Compound & Space group & Functional & Bulk modulus B [GPa] \\
\hline
Cs2CdPb & Cmcm & DFT-PBEsol & 11 \\